Simulation summary

Q: What does r2SCAN on HSE06 geometries give for a Ga–Al defect pair (Ga_Ti–Al_Ti) in rutile TiO2 (P42/mnm) (charge -1, spin 1/2, about C1 symmetry, nucleus: Ti with 6 O at 1.82 to 2.19 Å, 2.19 Å from the atom with the most spin) (remark: this charge is never the stable one; in a test radical the isotropic part was over 25% off the all-electron value)?
A: The isotropic ⁴⁷Ti hyperfine coupling a is 3.20 MHz and the axial ⁴⁷Ti hyperfine coupling b (A∥ = a + 2b) is -0.19 MHz.

Task: estimate the DFT-HSE06 result for Ag on Ti's site in tetragonal SrTiO3 (I4/mcm) (charge 0, spin 1/2, about C1 symmetry, nucleus: Ti with 6 O at 1.87 to 2.05 Å, 3.96 Å from the atom with the most spin, mean of 2 alike) (remark: hardly checked against measurements for such a metal; this charge is never the stable one; some of the distortion may be the host's own).
Answer: isotropic ⁴⁷Ti hyperfine coupling a -11.8 MHz and axial ⁴⁷Ti hyperfine coupling b (A∥ = a + 2b) -2.48 MHz